According to r2SCAN+rVV10, antipolar orthorhombic (Pbca) Hf0.5Zr0.5O2 co-doped with 6.25 cat.% Sr and 6.25 cat.% W (unstressed, disorder represented by a single Hf14Zr14Sr2W2O64 quasirandom cell) has an ECN of Sr of 6.9, a mean bond length at Sr sites of 2.392 Å, an ECN of Hf of 6.7, a mean bond length at Hf sites of 2.133 Å, an ECN of Zr of 6.7 and a mean bond length at Zr sites of 2.146 Å.
According to r2SCAN+rVV10, antipolar orthorhombic (Pbca) Hf0.5Zr0.5O2 with Sr on 3.12% of the cation sites and compensating vacancies on 1.56% of the O sites (clamped to the polar phase's (001) plane at +3% biaxial strain, in its own lowest orientation, one quasi-random Zr16Hf15SrO63 cell) has an ECN of Sr of 6.3, a mean bond length at Sr sites of 2.496 Å, an ECN of Hf of 6.6, a mean bond length at Hf sites of 2.145 Å, an ECN of Zr of 6.6 and a mean bond length at Zr sites of 2.164 Å.